DFT results

Compound  Symmetry  System  Theory  Remark  Result
bare (0001) surface of α-Al2O3  -  intact adsorbed AlMeCl2, θ = 0.73 nm⁻²  r2SCAN on r2SCAN+rVV10 geometries  -  adsorbate-induced VL shift vs. the surface before adsorption 0.11 eV
tetragonal Al3Hf  I4/mmm  isolated 2.96 nm thick (101) slab, tI8 D0₂₂ lattice, 33-layer slab cut 0.90 Å above the next Al layer, Al termination top and bottom, at 300 K, current parallel to [010]  RPBE on rescaled r2SCAN geometries  not checked against measurements; partly reconstructed from the ideal cut  ballistic conductance per unit width at E − EF = -0.2 eV 18.5 G₀/nm; ballistic conductance per unit width at E − EF = -0.1 eV 17.3 G₀/nm; ballistic conductance per unit width at E − EF = +0.1 eV 14.7 G₀/nm; ballistic conductance per unit width at E − EF = +0.2 eV 13.8 G₀/nm
(-111)-oriented monoclinic HfO2 with a bare surface  -  band of the antisymmetric Mo-Cl stretch of Cl bonded to Hf and Mo (mixed with the skeletal bend at Mo bonded to four Cl and two O; one mode per cell) at the reacting site after the step MoCl5 → MoCl4* + Cl*, computational cell 1.3 nm² in area  r2SCAN+rVV10  the product may have lower forms  mean internuclear distance r of the bonds taking part in the stretch 2.407 Å; interatomic force constant along the bond axis, from the Cartesian Hessian 5.8 eV/Å²
Ru(0001), with a quarter layer of O in hcp hollows (2×2)  -  Si atom (in Cl3Si; bonded to 3 Cl, and to O of the surface) of the adsorbed product of the step Si2Cl6 → SiCl3* + SiCl3* (SiCl3 = trichlorosilyl), coverage 0.99 per nm²  r2SCAN on r2SCAN+rVV10 geometries  the product may have lower forms  ground-state QTAIM charge of Si 2.96 e; Bader charge on Si in the core-hole state, including the charge of the hole 2.42 e; ΔN_Bader of the adsorbate (core-hole state minus ground state, overestimates charge transfer) 0.83
reactant complex of the gas-phase silylation Cu(dmap)2 + SiH2Cl2 → Cu(SiHCl2)(dmap) + Hdmap  -  doublet; Hdmap: 1-dimethylamino-2-propanol, dmap: 1-dimethylamino-2-propoxide  ωB97M-V//ωB97X-D3(BJ)  not checked against measurements  relative enthalpy ΔH at 298 K (isolated reactants taken as zero) -59.9 kJ/mol
an O vacancy with added F near the interface of amorphous Al2O3 on bixbyite In2O3(001)  -  0.0 Å into the amorphous Al2O3 from interface 2  HISS  one site in one model; includes a wider rearrangement of the stack; a lower structure may be missing; not checked against measurements  ΔEr (exothermic if negative) for passivation with F2 molecules as the atom source or sink, at εF = midgap of In2O3 (bixbyite) -3.82 eV; passivation reaction energy (negative if exothermic) from HF, releasing 1/2 H2 (Fermi level at mid-gap of bixbyite In2O3) -0.78 eV
amorphous phase of In-Ga-Zn-O with 1:3:2 cation stoichiometry  -  O atom (bonded to 1 In, 1 Ga and 2 Zn at 1.83 to 2.16 Å), defect-free, melt-quenched sample 6  r2SCAN with semicore states  such values missed their lab check; a learned potential made the glass  ¹⁷O C_Q -2.36 MHz
free-standing SnO2 in the rutile structure (P42/mnm, (110) slab, thickness = 6 cation layers)  -  bare 2×1 supercell of 43 Å² with 1 Ti substituting for Sn, dopants in the surface cation layer  one-shot HSE06 on r2SCAN+rVV10 orbitals and geometries  the same calculation in r2SCAN+rVV10 missed its lab check  segregation energy, E(Ti at this site) − E(Ti at film center) -0.639 eV per Ti
gaseous Nb(SiMe3)F4  -  name: tetrafluoro(trimethylsilyl)niobium  B2GP-PLYP-D3(BJ)//ωB97X-D3(BJ)  not checked against measurements  vertical ionization energy 9.26 eV; adiabatic ionization potential with rearrangement of the cation 7.14 eV; vertical electron affinity EA_v 0.87 eV; adiabatic electron affinity (EA_a) 1.73 eV; vertical detachment energy (VDE) of the anion 2.34 eV
TaP  I41md  free-standing 1.14 nm thick (001) film, 8 atomic layers, unlike faces with the top one Ta-terminated, with 9 N atoms/nm² adsorbed in an ordered layer on the top face, 300 K, current along the more conductive in-plane <100> axis  r2SCAN  not checked against measurements; for the clean film: magnetic here, unlike the bulk, perhaps spuriously; for the clean film: functionals differ widely on its moments  G_bal/G_bal,clean along the same crystal direction 1.20
m-zirconia  -  Ga_Zr–Cl_O center, charge -1, spin 1/2, on the O site with 3 Zr at a mean 2.09 Å, about C1 symmetry, nucleus: Zr with 7 O at 2.07 to 2.27 Å, 3.18 Å from the atom with the most spin  DD-PBE0 on HSE06 geometries  this charge is never the stable one  atomic spin population (Voronoi partitioning) 0.173 electrons
NbSi2  P6222  Cu migration by the vacancy mechanism, on Nb's site, paired with a vacancy of Nb, rich limits set by the pure elements or spontaneous vacancies, ignoring other compounds  PBEsol on r2SCAN geometries  the same calculation in r2SCAN missed its lab check; an upper bound; diffusion in real samples may be far faster  activation energy of diffusion with equilibrium vacancies, Nb-rich 8.25 eV; activation energy of diffusion with equilibrium vacancies, Si-rich 6.28 eV
dissociation of adsorbed Mo(C6H6)2 into adsorbed Mo(C6H6) and C6H6 on the Si-terminated (112) surface of tetragonal MoSi2 carrying 3.6 N(CH3)2 per nm²  -  slab area 1.65 × 10⁻¹⁴ cm² per cell  RPBE//rev-vdW-DF2  the barrier may be too high, as the path starts above the reactants' lowest state; the clean surface's value is doubtful; only an estimate, as no saddle converged; it binds differently on the clean surface  transition-state energy relative to that on the clean surface, both referenced to the gas phase 2.39 eV
a-InZnO (In:Zn = 5:1)  -  O atom (bonded to 4 In; 3.86 Å from the defect) at interstitial H (charge -1; as a hydroxyl; nearest metals Zn at 2.2 Å, In at 2.4 Å, In at 2.5 Å, In at 2.7 Å and In at 3.1 Å)  r2SCAN  not checked against measurements; a learned potential made the glass; the structure isn't a minimum in HSE06; it may ionize in a larger cell; metals trap two of the electrons, and in HSE06 such forms are almost never as stable as charge +1; includes a lasting rearrangement of the glass; without the cell's charged background, about 0.2 eV higher per unit of positive charge; with the core hole its sign may differ  O 1s BE shift (initial state only) vs. mean O BE of the defect-free film 0.37 eV; ΔEB(O 1s, initial state) with respect to the same site in the defect-free cell -0.19 eV
SiHCl3 adsorbate on tetragonal WSi2(112) (Si termination) precovered with CO at 9.6 nm⁻²  -  slab area 1.24 × 10⁻¹⁴ cm² per cell  optB88-vdW//rev-vdW-DF2  the same calculation in rev-vdW-DF2 missed its lab check on clean surfaces; the surface itself rearranges; the layer rearranges into a lower form than its reference; the layer has a lower arrangement that the search missed; the search may have missed a lower arrangement of the layer; may include a further rebuilding of the surface; the layer is metastable  adsorbate binding energy (negative = attractive) -0.61 eV; change in adsorption energy relative to the clean surface (positive = weaker binding) -0.11 eV
bare wurtzite ZnO(10-10)  -  C atom (in C4H12NSi; bonded to 3 H and C; one of 2 alike) of the adsorbed product of the step SiH2(NEt2)2 → SiH2(NEt2)* + NEt2*, coverage 0.75 per nm²  r2SCAN ΔSCF on r2SCAN+rVV10 geometries  not checked against measurements; the product may have lower forms  ΔBE(C 1s) relative to the C bonded to 3 H and C in gaseous bis(diethylamino)silane 0.15 eV; initial-state part of the C 1s shift (relative to C bonded to 3 H and C in gaseous SiH2(NEt2)2) 1.20 eV; final-state (screening) part of the C 1s shift (relative to C bonded to 3 H and C in gaseous SiH2(NEt2)2) -1.05 eV